Ba3In2O6 [I4/mmm, tetragonal], (101) surface plane, 12.4 Å film | DFT-PBEsol | calculated Eg^dir: 1.292 eV
BaSnS2, (010) slab, about 12 Å thick | HSE06@PBE | calculated Eg^dir: 2.521 eV